Simulation summary

compound	symmetry	system	method	remark	result	observed
Li5SbO5	C2/m	+3% uniaxial strain along [001], other dimensions held	GGA-PBEsol	-	min. optical phonon freq. at Γ (imag. as negative) 132.6 cm⁻¹; mean electronic dielectric constant ε_∞ 3.300; long-wavelength index of refraction (isotropic average) 1.817	-
SiC	R-3m	+0.8% uniaxial strain along [11-20]	SevenNet-l3i5 (machine-learned potential)	-	min. optical phonon freq. at Γ (imag. as negative) 231.3 cm⁻¹	-
Hf4S7Se	Pm	-	PET-OMAD-S+D3(BJ) (machine-learned potential)	-	min. optical phonon freq. at Γ (imag. as negative) 24.80 cm⁻¹	-
Co3OsZr2	R-3m	-	MACE-MPA-0 (machine-learned potential)	-	min. optical phonon freq. at Γ (imag. as negative) 80.38 cm⁻¹	-
Sc4GaN5	I4/mmm	on the lattice of Sc4InN5	GGA-PBE	-	min. optical phonon freq. at Γ (imag. as negative) -122.4 cm⁻¹	-
NiPtRh6	P-6m2	-	MACE-MPA-0 (machine-learned potential)	-	min. optical phonon freq. at Γ (imag. as negative) 93.08 cm⁻¹	-
Zn2CdMg2S5	R3m	-	MACE-MPA-0 (machine-learned potential)	-	min. optical phonon freq. at Γ (imag. as negative) 34.77 cm⁻¹	-
Al2Ga3InN6	P-4m2	-1.5% biaxial strain in the (110) plane	PET-OMat-S (machine-learned potential)	-	min. optical phonon freq. at Γ (imag. as negative) 93.52 cm⁻¹	-
Nb2Ta3C5	C2/m	-	SevenNet-0 (machine-learned potential)	-	min. optical phonon freq. at Γ (imag. as negative) 78.18 cm⁻¹	-
CdZnO2	R3m	at 6 GPa	GGA-PBEsol	-	min. optical phonon freq. at Γ (imag. as negative) 46.12 cm⁻¹	-
AgCoZr4	I422	-	MACE-MPA-0 (machine-learned potential)	-	min. optical phonon freq. at Γ (imag. as negative) 39.61 cm⁻¹	-
Cd4S3Se	Pmm2	+1.6% biaxial strain in the (001) plane, other dimensions held	GGA-PBE	-	min. optical phonon freq. at Γ (imag. as negative) 44.44 cm⁻¹	-
NbZrSi2	Pmmm	at 10 GPa	GGA-PBE	-	min. optical phonon freq. at Γ (imag. as negative) 67.35 cm⁻¹	-
half-Heusler TaFeSb	F-43m	-	MACE-MPA-0 (machine-learned potential)	-	min. optical phonon freq. at Γ (imag. as negative) 113.4 cm⁻¹	-
GeSi7	P-4m2	-2% biaxial strain in the (001) plane	GFN1-xTB (tight binding)	-	min. optical phonon freq. at Γ (imag. as negative) 85.84 cm⁻¹	-
NbTi	Cmmm	-	GGA-PBE	-	min. optical phonon freq. at Γ (imag. as negative) 62.99 cm⁻¹	-
rutile MgF2	-	started as Pnnm	DFT-LDA	-	min. optical phonon freq. at Γ (imag. as negative) 74.25 cm⁻¹; mean electronic dielectric constant ε_∞ 2.012; long-wavelength index of refraction (isotropic average) 1.419; linear birefringence (e-ray index minus o-ray index) 0.012	electronic permittivity = 1.9 (rutile), refractive index = 1.39 (at 500 nm, wavelength approximate), size of the birefringence = 0.012 (single crystal, green light, optically positive)
Ir2La	Fd-3m	-	PET-OMAD-S (machine-learned potential)	-	min. optical phonon freq. at Γ (imag. as negative) 52.38 cm⁻¹	-
Sn2GeSiO8	I-4	-	rigid-ion Morse (force field)	-	min. optical phonon freq. at Γ (imag. as negative) 44.89 cm⁻¹	-
In2AlSb2As	P3m1	-1.2% biaxial strain in the (0001) plane	PET-MAD-S 1.6 (machine-learned potential)	-	min. optical phonon freq. at Γ (imag. as negative) 33.47 cm⁻¹	-
ZnMgO2	Pmc2_1	+2% uniaxial strain along [100], other dimensions held	rigid-ion Morse (force field)	-	min. optical phonon freq. at Γ (imag. as negative) 102.4 cm⁻¹	-
InY5N6	C2/m	-	PET-OMat-S (machine-learned potential)	-	min. optical phonon freq. at Γ (imag. as negative) 85.10 cm⁻¹	-
Sn2CGe	P-4m2	-	PET-OMat-S (machine-learned potential)	-	min. optical phonon freq. at Γ (imag. as negative) 74.34 cm⁻¹	-
BaSb2O6	P-31m	+2.4% biaxial strain in the (0001) plane	PW91	-	min. optical phonon freq. at Γ (imag. as negative) 86.92 cm⁻¹	-
GeSiC2	P3m1	+1.2% biaxial strain in the (11-20) plane	GGA-PBEsol	-	min. optical phonon freq. at Γ (imag. as negative) 201.6 cm⁻¹	-
LaLi4Rb	P6/mmm	-3% uniaxial strain along [0001], other dimensions held	MACE-MPA-0 (machine-learned potential)	doubtful: it relaxed to a cell whose proportions differ from the given one's by over 8%	min. optical phonon freq. at Γ (imag. as negative) 26.96 cm⁻¹	-
GaSb	-	nanosheet	DFT-LDA	-	min. optical phonon freq. at Γ (imag. as negative) 51.38 cm⁻¹	-
CdCl2-type CoCl2	R-3m	-	vdW-DF-cx	-	min. optical phonon freq. at Γ (imag. as negative) 164.3 cm⁻¹	-
Hg3STe2	P3m1	-	Stillinger-Weber (force field)	-	min. optical phonon freq. at Γ (imag. as negative) 32.86 cm⁻¹	-
Sn3Zr3N8	R3	-	PET-OMAD-S (machine-learned potential)	-	min. optical phonon freq. at Γ (imag. as negative) 63.00 cm⁻¹	-
quartz (SiO2)	P3_121	-1.5% biaxial strain in the (0001) plane, other dimensions held	Vashishta (force field)	-	min. optical phonon freq. at Γ (imag. as negative) 119.3 cm⁻¹	-
SbSe3	P4/mmm	+3.6% shear strain between [001] and [100]	GGA-PBEsol	-	min. optical phonon freq. at Γ (imag. as negative) 39.23 cm⁻¹	-